First-principles data

Crystal & Case & Method & Remark & Result \\
\hline
amorphous In-Ga oxide (In:Ga = 3:1) & In atom (bonded to 6 O; 3.71 Å from the defect) at an O vacancy (charge +2; the missing O was bonded to 3 In and 1 Ga; nearest metals In at 2.2 Å, Ga at 2.2 Å, In at 2.3 Å, In at 2.5 Å and In at 3.3 Å) & LAK on r2SCAN geometries & such values missed their lab check, which had only other elements; a learned potential made the glass; the structure isn't a minimum in HSE06 & C_Q(¹¹⁵In) 187 MHz \\
amorphous oxide with a metal composition of In:Ga:Zn = 2:3:1 & In atom (with a share of the trapped electrons; neighbours O at 2.08, 2.11 and 2.18 Å; nearest metal Ga at 2.71 Å; 1.66 Å from the defect) at an O vacancy (charge 0; the missing O was bonded to 2 In and 1 Ga; nearest metals Ga at 1.5 Å, In at 1.7 Å, In at 2.5 Å, Ga at 2.8 Å and Zn at 3.1 Å) & HSE06 on r2SCAN geometries & such values missed their lab check, which had only other elements; a learned potential made the glass & C_Q(¹¹⁵In) -407 MHz; η (EFG) 0.34 \\
amorphous In-Zn-O with In:Zn = 5:1 & In atom (bonded to 5 O; 3.63 Å from the defect) at an O vacancy holding two H (charge 0; as two H on metals; the missing O was bonded to 3 In; nearest metals In at 2.0 Å, In at 2.3 Å, In at 2.5 Å, Zn at 2.9 Å and In at 3.4 Å) & HSE06 on r2SCAN geometries & such values missed their lab check, which had only other elements; a learned potential made the glass & C_Q(¹¹⁵In) -117 MHz \\
amorphous oxide with a metal composition of In:Ga:Zn = 2:1:1 & In atom (bonded to 6 O; 3.75 Å from the defect) at an O vacancy with one H 3.4 Å away (charge -1; as H on metal; the missing O was bonded to 3 In and 1 Zn; the metals nearest to the vacant site are Ga at 1.6 Å, In at 1.7 Å, In at 2.4 Å, Zn at 3.0 Å and In at 3.6 Å) & HSE06 on r2SCAN geometries & such values missed their lab check, which had only other elements; a learned potential made the glass; metals trap two of the electrons, and in HSE06 such forms are almost never as stable as charge +1; the sign means little, as η is near 1 & C_Q(¹¹⁵In) 148 MHz \\
amorphous In-Ga-Zn oxide (In:Ga:Zn = 3:2:1) & In atom (bonded to 6 O; 3.28 Å from the defect) at an O vacancy holding two H (charge +2; as one H on metal and a hydroxyl; the missing O was bonded to 2 In and 2 Ga; nearest metals Ga at 1.7 Å, In at 2.3 Å, In at 2.4 Å, Ga at 2.6 Å and In at 3.5 Å) & LAK on r2SCAN geometries & such values missed their lab check, which had only other elements; a learned potential made the glass & C_Q(¹¹⁵In) 215 MHz \\
amorphous In-Ga-O with In:Ga = 2:1 & In atom (bonded to 5 O at 2.09 to 2.22 Å), quenched, defect-free, sample ID 4 & DFT-r2SCAN & such values missed their lab check, which had only other elements; a learned potential made the glass & C_Q(¹¹⁵In) 133 MHz; η (EFG) 0.07 \\
amorphous In-Zn-O with In:Zn = 1:5 & In atom (bonded to 6 O; 3.47 Å from the defect) at an O vacancy holding one H (charge -1; as H on metal; the missing O was bonded to 1 In and 3 Zn; nearest metals Zn at 1.7 Å, Zn at 1.9 Å, In at 2.1 Å, Zn at 2.6 Å and Zn at 2.9 Å) & LAK on r2SCAN geometries & such values missed their lab check, which had only other elements; a learned potential made the glass; it may ionize in a larger cell; metals trap two of the electrons, and in HSE06 such forms are almost never as stable as charge +1 & C_Q(¹¹⁵In) 209 MHz \\
amorphous In-Zn-O with In:Zn = 1:3 & In atom (bonded to 5 O at 2.09 to 2.24 Å), quenched, defect-free, sample ID 7 & DFT-r2SCAN & such values missed their lab check, which had only other elements; a learned potential made the glass & C_Q(¹¹⁵In) 351 MHz; η (EFG) 0.24 \\
amorphous In-Ga-O with In:Ga = 1:1 & In atom (with a share of the trapped electrons; neighbours O at 2.21, 2.21, 2.24 and 2.50 Å; H at 2.03 Å; nearest metal Ga at 2.71 Å; 1.71 Å from the defect) at an O vacancy with one H 2.1 Å away (charge -1; as H on metal; the missing O was bonded to 1 In and 2 Ga; the metals nearest to the vacant site are Ga at 1.4 Å, In at 1.7 Å, Ga at 2.5 Å, Ga at 3.4 Å and Ga at 3.4 Å) & DFT-r2SCAN & such values missed their lab check, which had only other elements; a learned potential made the glass; the structure isn't a minimum in HSE06; metals trap two of the electrons, and in HSE06 such forms are almost never as stable as charge +1 & C_Q(¹¹⁵In) -246 MHz; η (EFG) 0.80 \\
amorphous oxide with a metal composition of In:Ga:Zn = 3:1:1 & In atom (bonded to 5 O; 2.71 Å from the defect) at interstitial H (charge -1; as H on metal; nearest metals Zn at 1.6 Å, In at 2.0 Å, In at 2.7 Å, Ga at 3.1 Å and In at 3.4 Å) & HSE06 on r2SCAN geometries & such values missed their lab check, which had only other elements; a learned potential made the glass; usually not the lowest form at this charge & C_Q(¹¹⁵In) 298 MHz \\
amorphous In-Ga-O with In:Ga = 1:2 & In atom (bonded to 6 O; to 5 O without the defect; 3.96 Å from the defect) at interstitial H (charge -1; as H on metal; nearest metals Ga at 1.6 Å, Ga at 2.2 Å, Ga at 2.6 Å, In at 2.8 Å and Ga at 3.1 Å) & HSE06 on r2SCAN geometries & such values missed their lab check, which had only other elements; a learned potential made the glass; usually not the lowest form at this charge & C_Q(¹¹⁵In) -258 MHz \\
amorphous In2O3 & In atom (with a share of the trapped electrons; neighbours O at 2.06, 2.14, 2.15, 2.24 and 2.28 Å; nearest metal In at 3.04 Å; 2.02 Å from the defect) at an O vacancy (charge 0; the missing O was bonded to 4 In; nearest metals In at 1.9 Å, In at 2.0 Å, In at 2.4 Å, In at 2.5 Å and In at 3.6 Å) & HSE06 on r2SCAN geometries & such values missed their lab check, which had only other elements; a learned potential made the glass; it may ionize in a larger cell & C_Q(¹¹⁵In) -181 MHz; η (EFG) 0.51 \\